First-principles data

Formula; System; Functional; Cr-centred 4s character of the orbital holding the additional electron in the fragmented anion [%]; Fraction of the fragmented anion's excess-electron orbital lying outside the occupied free-atom shells [%]; Root-mean-square radius of the orbital occupied by the excess electron in the dissociated anion [Å]
gaseous Cr(C6H6); name: (benzene)chromium; ωB97M-V//ωB97X-D3(BJ); 95; 5; 2.8